First-principles data

| Compound | System | Theory | Remark | Mean reaction energy (from zero up to this coverage) [eV] | Mean reaction energy (from 1.4 per nm² up to this coverage) [eV] |
|---|---|---|---|---|---|
| initially clean Cu(110) after adsorption of 2.8 I atoms per nm² | reaction 1/2 I2(g) → I(surface), 0.72 nm² cell | RPBE//r2SCAN+rVV10 | r2SCAN+rVV10 missed its lab check | -1.44 | -1.50 |